Calculated properties

GeSi2 (P-3m1), under biaxial strain of -1% in the (0001) plane; LDA; volume: 19.9 Å³ per atom
CdZnSi2O6 (R3), under biaxial strain of +3% in the (0001) plane; PBEsol; volume: 10.2 Å³ per atom
ordered Ge0.5Si2.5N4 (Pm), under biaxial strain of +1.5% in the (001) plane; PBE; volume: 11.2 Å³ per atom
ordered GaP0.5As0.5 (Pmn21); rev-vdW-DF2; volume: 22.2 Å³ per atom